First-principles data

| Crystal | Space group | System | measured | Method | Remark | Result |
|---|---|---|---|---|---|---|
| Ca2Li2STeF2 | No. 99 | - | - | rev-vdW-DF2 | - | formation energy -2.47 eV/atom |
| IrSeBr | Pmmn | at 2 GPa | - | BEEF-vdW | - | volume 23.7 Å³/atom |
| Sr2AuGa | R3m | - | - | PET-OMat-S (machine-learned potential) | - | shear modulus (Hill average) 9.46 GPa; Young's modulus (Hill average) 23.15 GPa; elastic constant C11 51.50 GPa; elastic constant C12 24.52 GPa; elastic constant C13 4.30 GPa; elastic constant C33 8.61 GPa |
| Al3IrO | No. 167 | - | - | GGA-PBEsol | - | volume 12.8 Å³/atom |
| InAlS2 | No. 15 | - | - | r2SCAN meta-GGA | - | electron effective mass 0.21 m_e |
| hexagonal Cr2N | - | +2% uniaxial deformation along [1-100] | - | r2SCAN meta-GGA | - | mean transverse strain -0.616 % |
| PbMnC2O6 | No. 166 | - | - | r2SCAN meta-GGA | - | magnetic moment 0.50 μB/atom |
| Sc3InO | No. 221 | +1.5% uniaxial deformation along [111] | - | OFR2 | - | density of states within about 0.2 eV of the Fermi level 0.673 states/eV per atom; energy relative to the unstrained cell 1.946 meV/atom; uniaxial stress, positive in tension 2.515 GPa |
| Zr3Se5Te | No. 146 | - | - | TM | - | calculated band gap 0.27 eV |
| CaNi4Sb2 | No. 166 | - | - | GGA-PBEsol | - | density of states within about 0.2 eV of the Fermi level 0.600 states/eV per atom |
| VFeIrNi | No. 47 | (001) plane strained biaxially by -0.5% | - | optB86b-vdW | doubtful | density of states within about 0.2 eV of the Fermi level 0.679 states/eV per atom; mean Fermi velocity 3.142 10⁵ m/s; spin polarisation near the Fermi level -28.71 %; largest spin moment on one atom 1.892 μB |
| wurtzite InAs | No. 186 | +1% uniaxial deformation along [0001] | - | rMS-RPBEl | - | energy relative to the unstrained cell 0.846 meV/atom; uniaxial stress, positive in tension 1.004 GPa |
| Cd2MgWO6 | No. 14 | lattice fixed to that of Ca2MgWO6 | - | GGA-PBEsol | - | median energy of the optical transitions 5.045 eV |
| Cu2ZnSnS4 | Ama2 | - | - | HSE06 hybrid DFT | - | calculated band gap 0.00 eV |
| brookite TiO2 | No. 61 | - | TiO2 (anatase, I41/amd): electron mass 1 m_e (approximate) | TASK | - | electron effective mass 1.51 m_e |
| PbHg2ZnTe4 | I-4 | - | - | SG4 | - | hole mass (harmonic mean over directions) 0.637 m_e; elastic constant C11 44.37 GPa; elastic constant C12 33.78 GPa; elastic constant C13 34.52 GPa; elastic constant C33 48.81 GPa |
| CaPtAl2 | No. 63 | - | - | HSEsol | - | volume 19.5 Å³/atom |
| GeHfO3 | R3m | - | - | DFT-LDA | - | calculated band gap 3.50 eV |
| Ru4Rh2NiAl7 | No. 12 | - | - | GGA-PBEsol | - | density of states within about 0.4 eV of the Fermi level 0.335 states/eV per atom; shear modulus (Hill average) 123.8 GPa; Young's modulus (Hill average) 310.9 GPa; Poisson's ratio (Hill average) 0.255; longitudinal speed of sound in a polycrystal 6.921 km/s; transverse speed of sound in a polycrystal 3.967 km/s |
| LiIr2AgO6 | No. 146 | - | - | GGA-PBEsol | - | lattice constant a 5.290 Å; lattice constant c 13.07 Å; density 9.359 g/cm³; mean distance to the nearest neighbour 1.980 Å; shortest distance from O to its first shell of neighbours 1.964 Å; longest distance from O to its first shell of neighbours 2.097 Å |
| AlGa2 | No. 139 | - | - | HSE06 hybrid DFT | - | density of states within about 0.2 eV of the Fermi level 0.331 states/eV per atom; mean Fermi velocity 13.81 10⁵ m/s |
| Y3CuO | No. 127 | - | - | AM05 | - | calculated band gap 0.00 eV |
| WVSiGe3 | No. 5 | - | - | GGA-PBEsol | - | formation energy -0.14 eV/atom |
| Sc4PTeSeS | No. 10 | - | - | r2SCAN meta-GGA | - | density 4.555 g/cm³; mean distance to the nearest neighbour 2.657 Å; lattice constant a 6.630 Å; lattice constant b 3.834 Å; lattice constant c 6.821 Å; β of the conventional cell 109.1 ° |
| SiSe2 | No. 194 | - | SiSe2 (phase not stated): formation enthalpy -177.6 kJ/mol (single crystal, 298.15 K, fluorine combustion calorimetry) | PBEsol+D3(BJ) | - | formation energy -0.05 eV/atom |
| monoclinic ZnWO4 | - | (010) plane strained biaxially by -1% | - | GGA-PBEsol | - | calculated band gap 2.72 eV |
| Co6Ni2AgAl6 | No. 69 | - | - | PET-OMat-S (machine-learned potential) | - | lowest optical phonon at the zone centre (negative if imaginary) 98.39 cm⁻¹ |
| monoclinic Cu2GeS3 | Cc | - | - | r2SCAN meta-GGA | - | onset of strong absorption (10 per μm) 1.256 eV; reflectance at 589 nm 29.60 %; refractive index at 589 nm 3.027; extinction coefficient at 589 nm 0.992; refractive index at 193 nm 2.277; extinction coefficient at 193 nm 1.493 |
| rorisite (CaFCl) | No. 129 | (001) plane strained biaxially by -2.4% | - | mBEEF | - | calculated smallest direct gap 6.615 eV |
| Sn2Zr2Se7Te | No. 6 | - | - | r2SCAN+D3(BJ) | - | density of states within about 0.4 eV of the Fermi level 0.212 states/eV per atom |
| Fe7Pt | No. 139 | - | - | r2SCAN meta-GGA | - | elastic constant C13 160.4 GPa; elastic constant C33 267.7 GPa; elastic constant C44 106.0 GPa; largest spin moment on one atom 2.962 μB; orbital moment of the most magnetic element 0.055 μB; Poisson's ratio (Hill average) 0.321 |
| TiW2NbCo8 | No. 156 | - | - | r2SCAN meta-GGA | - | density 10.87 g/cm³; mean distance to the nearest neighbour 2.463 Å; lattice constant a 4.736 Å; lattice constant c 7.707 Å; mean distance from the Nb site to its 16 nearest neighbours 2.812 Å |